First-principles data

Within r²SCAN+rVV10, the (001) surface of InSbSe [Pnma] is found to have a surface energy σ of 0.46 J/m². Within HSE06 hybrid DFT, orthorhombic Ca2TiO4 [Pbca, #61] is found to have a static εr of 61.2. Within r²SCAN+rVV10, cubic HfPdCuIn [F-43m, #216] is found to have an E_f of -0.49 eV per atom. Within r²SCAN+U, monoclinic BaCuZnF7 [P2_1/c, #14] is found to have a calculated direct gap Eg^dir of 1.49 eV and a calculated fundamental gap including spin–orbit effects of 1.49 eV. Within r²SCAN, harmonic, monoclinic Mg2HgTe3 [Cc, #9] is found to have a lowest zone-center optical phonon frequency from r2SCAN (imaginary modes shown as negative) of 25 cm⁻¹, a highest zone-centre mode frequency from r²SCAN, neglecting LO–TO splitting of 263 cm⁻¹, a lowest cell-doubling phonon frequency (r2SCAN, negative if imaginary) of 22 cm⁻¹, a largest-magnitude imaginary frequency in the r2SCAN phonon spectrum (shown as negative, 0 if none) of 0 cm⁻¹, a highest lattice vibrational frequency from the r2SCAN meta-GGA of 275 cm⁻¹ and an average phonon frequency ⟨ω⟩ calculated with r2SCAN of 133 cm⁻¹. Within perturbation theory (r²SCAN), Ag2MgGeTe4 [I-42m] is found to have a high-frequency dielectric constant used as input to AMSET of 10.3. Within r²SCAN+rVV10, CaY2Se2S2 [Pnma] (temperature: 300) is found to have a max. principal κL (300 K, BTE, r2SCAN) of 4.25 W/mK, a Tr(κL)/3 of the isotopically pure material at 300 K (BTE, r2SCAN functional) of 2.74 W/mK, a four-phonon scattering rate of heat-carrying phonons normalized to their total rate at 300 K (Boltzmann equation, r2SCAN functional) of 5.9 %, a phonon mean free path at 50% cumulative lattice thermal conductivity at 300 K (BTE, r2SCAN) of 21.8 nm, an aa component of the lattice thermal conductivity tensor at 300 K (BTE with r2SCAN force constants) of 2.31 W/mK and a lattice thermal conductivity along the b axis at 300 K (BTE, r2SCAN) of 4.25 W/mK. Within r2SCAN meta-GGA, monoclinic Al7BN8 [Cm, #8] is found to have a static εr of 9.3. Within r2SCAN meta-GGA, tetragonal potassium borohydride is found to have a magnetic moment of 0.00 μ_B/atom. orthorhombic La3AlO6 [Cmc2_1, #36] was studied in Boltzmann equation in the hybrid HSE06, where its proportion of lattice thermal conductivity due to interband phonon tunnelling at 300 K (Boltzmann transport, HSE06) equals 14.85 %, its ratio of largest to smallest principal lattice thermal conductivity at 300 K from the phonon Boltzmann equation at the HSE06 level equals 2.02, its phonon thermal conductivity κph in the direction where it is lowest, from the Boltzmann equation with HSE06 at 300 K equals 1.87 W/mK, its mode-averaged phonon linewidth normalized by frequency at 300 K with the HSE06 hybrid functional equals 2.8 % and its average lattice thermal conductivity at 300 K from the Boltzmann transport equation (HSE06) equals 2.73 W/mK. Within crystal optics for second-harmonic generation (r²SCAN's bands, shifted to HSE06's gap), Ga(IO3)3 [P63] (wavelength: 1064) is found to have a SHG walk-off angle (best PM direction, 1064 nm fundamental) of 3.1 °, a Δn at 1064 nm of 0.091 and a shortest phase-matching SHG output wavelength of 366 nm. Within Boltzmann equation in r²SCAN, Zn2GeSiAs4 [I-4] is found to have a proportion of κL due to wave-like phonon tunnelling at 300 K (Boltzmann equation, r2SCAN) of 0.52 %, a κph anisotropy ratio (max/min, 300 K, r2SCAN-BTE) of 1.01, a lowest directional κL at 300 K (r2SCAN, phonon BTE) of 19.18 W/mK, a mean ratio of phonon line width to phonon frequency at 300 K (DFT-BTE, r2SCAN) of 0.54 % and a lattice thermal conductivity (κxx + κyy + κzz)/3 at 300 K in r2SCAN of 19.3 W/mK.